DFT results

When GeO8SiZr2 (space group Cmm2, no. 35) is calculated with r2SCAN, the calculated lowest direct band-gap energy E_dir is 2.994 eV.